Calculated properties

formula & system & method & remark & DOS near E$_{F}$ (about ±0.2 eV) [states/eV per atom] \\
\hline
ZrTiSe3Te & sheet & PBEsol & doubtful & 0.254 \\